Within Boltzmann equation in r2SCAN, Lu3Mg2CrS8 [R-3m] (remark: without scattering by spins) is found to have a ratio of the best direction's lattice thermal conductivity to the worst's at 300 K by the Boltzmann equation in r2SCAN of 1.17, a lattice thermal conductivity in its worst direction at 300 K by the Boltzmann equation in r2SCAN of 7.67 W/(m K) and a mean lattice thermal conductivity in r2SCAN at 300 K of 8.6 W/(m K).

Al2GaP3 [Cc] was studied in Boltzmann equation in r2SCAN, where its ratio of the best direction's lattice thermal conductivity to the worst's at 300 K by the Boltzmann equation in r2SCAN equals 1.13, its lattice thermal conductivity in its worst direction at 300 K by the Boltzmann equation in r2SCAN equals 35.44 W/(m K), its mean width of the phonons, as a share of their frequency, at 300 K by the Boltzmann equation in r2SCAN equals 0.40 % and its mean lattice thermal conductivity in r2SCAN at 300 K equals 37.9 W/(m K).

Within Boltzmann equation in r2SCAN, stannite Cu2GeHgTe4 (remark: without scattering by electrons) is found to have a ratio of the best direction's lattice thermal conductivity to the worst's at 300 K by the Boltzmann equation in r2SCAN of 1.25, a lattice thermal conductivity in r2SCAN at 300 K in the worst direction of 2.27 W/(m K) and a mean lattice thermal conductivity at 300 K by the Boltzmann equation in r2SCAN of 2.66 W/(m K).

Within Boltzmann equation in r2SCAN, AlFeO3 [R-3] (remark: without scattering by spins) is found to have a ratio of the best direction's lattice thermal conductivity to the worst's at 300 K by the Boltzmann equation in r2SCAN of 1.02, a lattice thermal conductivity in its worst direction at 300 K by the Boltzmann equation in r2SCAN of 14.29 W/(m K) and a mean lattice thermal conductivity in r2SCAN at 300 K of 14.47 W/(m K).

Within Boltzmann equation in r2SCAN, CaCoN2Sr [C2/m] (remark: without scattering by spins) is found to have a ratio of the best direction's lattice thermal conductivity to the worst's at 300 K by the Boltzmann equation in r2SCAN of 1.30, a lattice thermal conductivity in its worst direction at 300 K by the Boltzmann equation in r2SCAN of 3.98 W/(m K) and a mean lattice thermal conductivity at 300 K by the Boltzmann equation in r2SCAN of 4.53 W/(m K).

Within Boltzmann equation in r2SCAN, GdRhTe [F-43m] (remark: without scattering by spins) is found to have a ratio of the best direction's lattice thermal conductivity to the worst's at 300 K by the Boltzmann equation in r2SCAN of 1.00, a lattice thermal conductivity in its worst direction at 300 K by the Boltzmann equation in r2SCAN of 4.86 W/(m K) and a mean lattice thermal conductivity in r2SCAN at 300 K of 4.86 W/(m K).

Within Boltzmann equation in r2SCAN+rVV10, Ge8STe7 [R3m] is found to have a ratio of the best direction's lattice thermal conductivity to the worst's at 300 K by the Boltzmann equation in r2SCAN of 1.56, a lattice thermal conductivity in its worst direction at 300 K by the Boltzmann equation in r2SCAN of 1.37 W/(m K), a mean width of the phonons, as a share of their frequency, at 300 K by the Boltzmann equation in r2SCAN of 2.02 % and a mean lattice thermal conductivity in r2SCAN with dispersion forces at 300 K of 1.88 W/(m K).

Within Boltzmann equation in r2SCAN, Gd3GaO [Pm-3m] (remark: without scattering by electrons or spins; metallic, and in good metals electrons carry most of the heat; the lattice part leaves out scattering by electrons, so may be too high) is found to have a ratio of the best direction's lattice thermal conductivity to the worst's at 300 K by the Boltzmann equation in r2SCAN of 1.00, a lattice thermal conductivity in its worst direction at 300 K by the Boltzmann equation in r2SCAN of 4.01 W/(m K) and a mean lattice thermal conductivity in r2SCAN at 300 K of 4.01 W/(m K).

AgHg2InTe4 [I-42m] was studied in Boltzmann equation in r2SCAN+rVV10 (remark: without scattering by electrons), where its ratio of the best direction's lattice thermal conductivity to the worst's at 300 K by the Boltzmann equation in r2SCAN equals 1.16, its lattice thermal conductivity in its worst direction at 300 K by the Boltzmann equation in r2SCAN equals 0.60 W/(m K) and its mean lattice thermal conductivity in r2SCAN with dispersion forces at 300 K equals 0.669 W/(m K).

Ba6In2O [P21/c] was studied in Boltzmann equation in r2SCAN (remark: without scattering by electrons or spins; metallic, and in good metals electrons carry most of the heat; the lattice part leaves out scattering by electrons, so may be too high), where its ratio of the best direction's lattice thermal conductivity to the worst's at 300 K by the Boltzmann equation in r2SCAN equals 1.11, its lattice thermal conductivity in its worst direction at 300 K by the Boltzmann equation in r2SCAN equals 0.32 W/(m K) and its mean lattice thermal conductivity in r2SCAN at 300 K equals 0.338 W/(m K).

Within Boltzmann equation in r2SCAN, Cd2ZnO3 [Imm2] is found to have a ratio of the best direction's lattice thermal conductivity to the worst's at 300 K by the Boltzmann equation in r2SCAN of 1.36, a lattice thermal conductivity in its worst direction at 300 K by the Boltzmann equation in r2SCAN of 9.03 W/(m K), a mean width of the phonons, as a share of their frequency, in r2SCAN at 300 K of 1.3 % and a mean lattice thermal conductivity at 300 K by the Boltzmann equation in r2SCAN of 10.42 W/(m K).

Within Boltzmann equation in r2SCAN+rVV10, Be2MgTe3 [Cc] is found to have a ratio of the best direction's lattice thermal conductivity to the worst's at 300 K by the Boltzmann equation in r2SCAN of 1.09, a lattice thermal conductivity in its worst direction at 300 K by the Boltzmann equation in r2SCAN of 14.66 W/(m K), a mean width of the phonons, as a share of their frequency, in r2SCAN with dispersion forces at 300 K of 0.5 % and a mean lattice thermal conductivity at 300 K by the Boltzmann equation in r2SCAN of 15.46 W/(m K).

Within Boltzmann equation in r2SCAN, LuMoO4 [C2/c] (remark: without scattering by spins) is found to have a ratio of the best direction's lattice thermal conductivity to the worst's at 300 K by the Boltzmann equation in r2SCAN of 1.25, a lattice thermal conductivity in r2SCAN at 300 K in the worst direction of 4.84 W/(m K) and a mean lattice thermal conductivity at 300 K by the Boltzmann equation in r2SCAN of 5.51 W/(m K).

Within Boltzmann equation in r2SCAN, SSe2Zn3 [Cc] is found to have a ratio of the best direction's lattice thermal conductivity to the worst's at 300 K by the Boltzmann equation in r2SCAN of 1.14, a lattice thermal conductivity in its worst direction at 300 K by the Boltzmann equation in r2SCAN of 13.69 W/(m K), a mean width of the phonons, as a share of their frequency, at 300 K by the Boltzmann equation in r2SCAN of 1.22 % and a mean lattice thermal conductivity in r2SCAN at 300 K of 14.6 W/(m K).

Mg3SSe2 [Cc] was studied in Boltzmann equation in r2SCAN+rVV10, where its ratio of the best direction's lattice thermal conductivity to the worst's at 300 K by the Boltzmann equation in r2SCAN equals 1.21, its lattice thermal conductivity in r2SCAN with dispersion forces at 300 K in the worst direction equals 11 W/(m K), its mean width of the phonons, as a share of their frequency, at 300 K by the Boltzmann equation in r2SCAN equals 0.78 % and its mean lattice thermal conductivity at 300 K by the Boltzmann equation in r2SCAN equals 12.24 W/(m K).

VS3 [P21/m] was studied in Boltzmann equation in r2SCAN+rVV10 (remark: without scattering by spins), where its ratio of the best direction's lattice thermal conductivity to the worst's at 300 K by the Boltzmann equation in r2SCAN equals 10.54, its lattice thermal conductivity in its worst direction at 300 K by the Boltzmann equation in r2SCAN equals 1.25 W/(m K) and its mean lattice thermal conductivity in r2SCAN with dispersion forces at 300 K equals 7.9 W/(m K).

Fe2MgO6Pd [R3] was studied in Boltzmann equation in r2SCAN (remark: without scattering by spins), where its ratio of the best direction's lattice thermal conductivity to the worst's at 300 K by the Boltzmann equation in r2SCAN equals 1.11, its lattice thermal conductivity in its worst direction at 300 K by the Boltzmann equation in r2SCAN equals 10.31 W/(m K) and its mean lattice thermal conductivity at 300 K by the Boltzmann equation in r2SCAN equals 10.68 W/(m K).

Within Boltzmann equation in r2SCAN, Gd6O12Te [R-3] (remark: without scattering by spins) is found to have a ratio of the best direction's lattice thermal conductivity to the worst's at 300 K by the Boltzmann equation in r2SCAN of 1.25, a lattice thermal conductivity in its worst direction at 300 K by the Boltzmann equation in r2SCAN of 4.93 W/(m K) and a mean lattice thermal conductivity in r2SCAN at 300 K of 5.35 W/(m K).

Within Boltzmann equation in r2SCAN, zinc-blende BeTe is found to have a ratio of the best direction's lattice thermal conductivity to the worst's at 300 K by the Boltzmann equation in r2SCAN of 1.00, a lattice thermal conductivity in its worst direction at 300 K by the Boltzmann equation in r2SCAN of 77.79 W/(m K), a mean width of the phonons, as a share of their frequency, in r2SCAN at 300 K of 0.2 % and a mean lattice thermal conductivity at 300 K by the Boltzmann equation in r2SCAN of 77.79 W/(m K).

Within Boltzmann equation in r2SCAN, Cu2SiTe3 [Cc] is found to have a ratio of the best direction's lattice thermal conductivity to the worst's at 300 K by the Boltzmann equation in r2SCAN of 1.02, a lattice thermal conductivity in its worst direction at 300 K by the Boltzmann equation in r2SCAN of 6.21 W/(m K), a mean width of the phonons, as a share of their frequency, at 300 K by the Boltzmann equation in r2SCAN of 1.32 % and a mean lattice thermal conductivity at 300 K by the Boltzmann equation in r2SCAN of 6.26 W/(m K).

As4CdSn2Zn [I-4] was studied in Boltzmann equation in r2SCAN+rVV10, where its ratio of the best direction's lattice thermal conductivity to the worst's at 300 K by the Boltzmann equation in r2SCAN equals 1.00, its lattice thermal conductivity in its worst direction at 300 K by the Boltzmann equation in r2SCAN equals 10.16 W/(m K), its mean width of the phonons, as a share of their frequency, in r2SCAN with dispersion forces at 300 K equals 1.3 % and its mean lattice thermal conductivity at 300 K by the Boltzmann equation in r2SCAN equals 10.16 W/(m K).

MgHg2Te3 [Cc] was studied in Boltzmann equation in r2SCAN+rVV10, where its ratio of the best direction's lattice thermal conductivity to the worst's at 300 K by the Boltzmann equation in r2SCAN equals 1.25, its lattice thermal conductivity in its worst direction at 300 K by the Boltzmann equation in r2SCAN equals 0.40 W/(m K), its mean width of the phonons, as a share of their frequency, at 300 K by the Boltzmann equation in r2SCAN equals 7.60 % and its mean lattice thermal conductivity in r2SCAN with dispersion forces at 300 K equals 0.44 W/(m K).

CrHgO6Te [C2/c] was studied in Boltzmann equation in r2SCAN (remark: without scattering by spins), where its ratio of the best direction's lattice thermal conductivity to the worst's at 300 K by the Boltzmann equation in r2SCAN equals 2.63, its lattice thermal conductivity in r2SCAN at 300 K in the worst direction equals 1.63 W/(m K) and its mean lattice thermal conductivity at 300 K by the Boltzmann equation in r2SCAN equals 3.12 W/(m K).

Within Boltzmann equation in r2SCAN, Sr2CaO3 [Fddd] is found to have a ratio of the best direction's lattice thermal conductivity to the worst's at 300 K by the Boltzmann equation in r2SCAN of 1.18, a lattice thermal conductivity in its worst direction at 300 K by the Boltzmann equation in r2SCAN of 5.66 W/(m K), a mean width of the phonons, as a share of their frequency, at 300 K by the Boltzmann equation in r2SCAN of 2.78 % and a mean lattice thermal conductivity in r2SCAN at 300 K of 6.19 W/(m K).

Within Boltzmann equation in r2SCAN+rVV10, MgP4 [P21/c] is found to have a ratio of the best direction's lattice thermal conductivity to the worst's at 300 K by the Boltzmann equation in r2SCAN of 1.54, a lattice thermal conductivity in its worst direction at 300 K by the Boltzmann equation in r2SCAN of 6.61 W/(m K), a mean width of the phonons, as a share of their frequency, in r2SCAN with dispersion forces at 300 K of 1.0 % and a mean lattice thermal conductivity at 300 K by the Boltzmann equation in r2SCAN of 8.47 W/(m K).

Within Boltzmann equation in r2SCAN, CuNiF6 [R-3] (remark: without scattering by electrons or spins) is found to have a ratio of the best direction's lattice thermal conductivity to the worst's at 300 K by the Boltzmann equation in r2SCAN of 1.48, a lattice thermal conductivity in its worst direction at 300 K by the Boltzmann equation in r2SCAN of 4.66 W/(m K) and a mean lattice thermal conductivity in r2SCAN at 300 K of 5.47 W/(m K).

CdN2Si [Pna21] was studied in Boltzmann equation in r2SCAN+rVV10, where its ratio of the best direction's lattice thermal conductivity to the worst's at 300 K by the Boltzmann equation in r2SCAN equals 1.20, its lattice thermal conductivity in its worst direction at 300 K by the Boltzmann equation in r2SCAN equals 24.83 W/(m K), its mean width of the phonons, as a share of their frequency, in r2SCAN with dispersion forces at 300 K equals 0.8 % and its mean lattice thermal conductivity at 300 K by the Boltzmann equation in r2SCAN equals 27.69 W/(m K).

antifluorite Ca2Si was studied in Boltzmann equation in r2SCAN, where its ratio of the best direction's lattice thermal conductivity to the worst's at 300 K by the Boltzmann equation in r2SCAN equals 1.00, its lattice thermal conductivity in its worst direction at 300 K by the Boltzmann equation in r2SCAN equals 8.94 W/(m K), its mean width of the phonons, as a share of their frequency, in r2SCAN at 300 K equals 2.1 % and its mean lattice thermal conductivity at 300 K by the Boltzmann equation in r2SCAN equals 8.94 W/(m K).

Within Boltzmann equation in r2SCAN, LiO8Tl5 [F-43m] (remark: without scattering by electrons) is found to have a ratio of the best direction's lattice thermal conductivity to the worst's at 300 K by the Boltzmann equation in r2SCAN of 1.00, a lattice thermal conductivity in its worst direction at 300 K by the Boltzmann equation in r2SCAN of 3.12 W/(m K) and a mean lattice thermal conductivity in r2SCAN at 300 K of 3.12 W/(m K).

Within Boltzmann equation in r2SCAN, Cd6O8Rh [Fm-3m] (remark: without scattering by electrons or spins) is found to have a ratio of the best direction's lattice thermal conductivity to the worst's at 300 K by the Boltzmann equation in r2SCAN of 1.00, a lattice thermal conductivity in r2SCAN at 300 K in the worst direction of 4.64 W/(m K) and a mean lattice thermal conductivity at 300 K by the Boltzmann equation in r2SCAN of 4.64 W/(m K).

Ga2SbAs [I-42d] was studied in Boltzmann equation in r2SCAN+rVV10, where its ratio of the best direction's lattice thermal conductivity to the worst's at 300 K by the Boltzmann equation in r2SCAN equals 1.14, its lattice thermal conductivity in its worst direction at 300 K by the Boltzmann equation in r2SCAN equals 19.90 W/(m K), its mean width of the phonons, as a share of their frequency, in r2SCAN with dispersion forces at 300 K equals 0.5 % and its mean lattice thermal conductivity at 300 K by the Boltzmann equation in r2SCAN equals 21.75 W/(m K).

Within Boltzmann equation in r2SCAN+rVV10, AsBi3Ga4 [P-43m] (remark: without scattering by electrons; metallic, and in good metals electrons carry most of the heat; the lattice part leaves out scattering by electrons, so may be too high) is found to have a ratio of the best direction's lattice thermal conductivity to the worst's at 300 K by the Boltzmann equation in r2SCAN of 1.00, a lattice thermal conductivity in its worst direction at 300 K by the Boltzmann equation in r2SCAN of 9.40 W/(m K) and a mean lattice thermal conductivity at 300 K by the Boltzmann equation in r2SCAN of 9.40 W/(m K).